Simulation summary

[r2SCAN] magnesium aluminum selenide MgAl2Se4 (I-42m, no. 121), +3% biaxial strain in the (001) plane, other dimensions held: strain energy = 14.45 meV/atom, average in-plane stress (tensile positive) = 2.852 GPa
[r2SCAN] WMn2 (Fd-3m): calculated band gap = 0.00 eV
[HSE06] Hg-Ga-Al compound Hg2GaAl (C2/m, no. 12), on the lattice of Zn2GaAl: DOS within ~0.2 eV of EF = 0.267 states/eV per atom, average Fermi velocity = 14.01 10⁵ m/s
[LDA] cesium rubidium lithium iodide CsRbLi3I5 (Cm, no. 8): atomic volume = 33.9 Å³/atom
[HSE06] L12 TiAl3 (Pm-3m), +1% uniaxial strain along [110], other dimensions held: calculated band gap = 0.00 eV [experiment: unstrained TiAl3 (phase not stated): band gap 0 eV (metallic, no gap)]
[MACE-MPA-0 (machine-learned potential)] cadmium magnesium telluride Cd2Mg5Te7 (R3m, no. 160): B0 = 34 GPa
[LDA (VWN)] SnWS4 (P2/m): DOS within ~0.2 eV of EF = 0.269 states/eV per atom
[HISS] Sr3AsBr3 (Pm-3m, no. 221), on the lattice of Sr3SbBr3: lowest zone-center optical phonon frequency (negative if imaginary) = 41.18 1/cm